First-principles data

HgI (space group I4/mmm); r²SCAN+rVV10; directionally averaged hole effective mass (harmonic mean): 0.549 m0
CdHg$_3$Zn$_4$Se$_8$ (space group P3m1); PET-OMAD-S (machine-learned potential); mean atomic volume: 25.4 Å3/atom
NaLiGeTeO$_6$ (space group R3); GW (G0W0@r²SCAN); theoretical band gap: 6.26 eV
Mn4AgC2As (space group P-6m2); PBEsol+SOC (remark: doubtful); N(E) within ~0.2 eV of E$_F$: 0.533 states/eV per atom
Sr$_2$LiCuP$_2$ (space group Pmm2); HSE06; E$_f$: -0.95 eV/atom
cubic Pt$_3$Al; LAK; N(E) within ~0.2 eV of E$_F$: 0.683 states/eV per atom; ⟨v$_F$⟩: 3.892 10⁵ m/s
Rb$_3$KHg$_2$Pb$_2$ (space group Pm); r2SCAN (remark: doubtful: the gap is so narrow that the bands may be inverted); average electron effective mass: 0.80 m0
Ba$_3$Cd$_2$P$_4$ (space group C2/m); HISS; N(E) within ~0.2 eV of E$_F$: 0.242 states/eV per atom
Hf$_4$Pd$_4$TlInSb$_2$ (space group I$\bar{4}$); r²SCAN+rVV10 (remark: doubtful: it includes the strain energy of another functional's geometry); E$_f$: -0.68 eV/atom
ScMnPt$_2$ (space group P4/mmm), -2.4% biaxial strain in the (001) plane; r2SCAN; N(E) within ~0.2 eV of E$_F$: 0.259 states/eV per atom; ⟨v$_F$⟩: 6.162 10⁵ m/s; spin polarization P close to the Fermi level: -60.84 %; highest spin moment of any atom: 3.951 Bohr magnetons
NbIrCoCu (space group F-43m); vdW-DF2; N(E) within ~0.2 eV of E$_F$: 0.368 states/eV per atom; ⟨v$_F$⟩: 3.213 10⁵ m/s
RbMgLiTe$_2$ (space group I$\bar{4}$m2); PET-MAD-S 1.6 (machine-learned potential); elastic constant C$_{44}$: 6.39 GPa; VRH Poisson's ratio: 0.267; longitudinal sound velocity v$_l$ (polycrystalline): 2.930 km/s; polycrystalline shear wave velocity: 1.651 km/s; θ$_D$ from elastic constants: 172.1 K
Nb$_3$TaVN$_5$ (space group Cm), -1% biaxial strain in the (001) plane; PET-OMAD-S (machine-learned potential); strain energy E$_s$: 4.262 meV per atom; avg. in-plane stress (+ = tension): -6.640 GPa
Pb4SSe2Te (space group R3m); HSE06; mean atomic volume: 29.9 Å3/atom
FrMnBi (space group P4/nmm), on the lattice of FrMnSb; HSE06; net magnetic moment μ: 0.00 μ_B/atom
MnP-type VS, -2.4% biaxial strain in the (010) plane, other dimensions held; r2SCAN; N(E) within ~0.2 eV of E$_F$: 0.824 states/eV per atom; strain energy E$_s$: 20.70 meV per atom; avg. in-plane stress (+ = tension): -10.69 GPa
Fr$_5$BrClI$_3$ (space group P1), Cm order with 42% unlike pairs; PBEsol; total energy with respect to the Cm configuration with 37% unlike-atom pairs: -0.411 meV per atom
Cr$_3$Pt$_{12}$Al (space group P4/mmm); HISS; theoretical band gap: 0.00 eV
CsGeI2Br (space group Pmmm); HSE06@PBE; theoretical E$_g$^dir: 2.403 eV
Ge$_2$Sn$_2$Se$_3$Te (space group Amm2); rVV10; theoretical E$_g$^dir: 0.627 eV
SrSbO3 (space group C2/m); PBEsol; density: 5.993 g/cm³; mean nearest-neighbour (NN) spacing: 2.134 Å; unit-cell edge length a: 10.07 Å; lattice constant b: 5.843 Å; unit-cell edge length c: 5.909 Å; lattice parameter β (conventional cell): 124.9 deg
Pd$_5$Ag$_2$Sb (space group I4/mmm); PET-OMat-S (machine-learned potential); frequency of the lowest Γ-point optical mode (negative values denote imaginary frequencies): 83.22 cm-1
Cu$_4$Ge$_2$Se$_3$S$_3$ (space group Pm); HSE06 (remark: doubtful: it includes the strain energy of another functional's geometry); total energy with respect to the Pmm2 configuration with 56% unlike-atom pairs: 250.1 meV per atom
GeC (space group P3m1), at 6 GPa; r2SCAN; mean atomic volume: 11.6 Å3/atom